First-principles data

HSE run on Ag2In (space group Cmcm), -0.75% biaxial strain in the (001) plane finished: calculated energy gap = 0.00 eV
r²SCAN run on chalcopyrite zinc germanium nitride, biaxially strained by +0.5% in the (001) plane finished: calculated energy gap = 1.98 eV; vs measured: unstrained ZnGeN2 (Pna21): band gap 3.3 eV (approximate value)
WC run on In2Ga2AsSb3 (space group Pmm2), -1% biaxial strain in the (100) plane finished: calculated energy gap = 0.00 eV
MS0 run on Zr2CO (space group R-3m, No. 166), at p = 4 GPa finished: calculated energy gap = 0.00 eV
MS1 run on Fe3PtPd2 (space group Cmmm, No. 65) finished: calculated energy gap = 0.00 eV
HSE run on ZrNbGe2Sb2 (space group P4mm, No. 99), biaxially strained by -1% in the (001) plane finished: calculated energy gap = 0.00 eV
HISS run on Ca4Au2SbP (space group P2/m), on the lattice of Ca4Au2AsP finished: calculated energy gap = 0.00 eV
HISS run on LuCu4In (space group F-43m), +3.6% biaxial strain in the (001) plane finished: calculated energy gap = 0.00 eV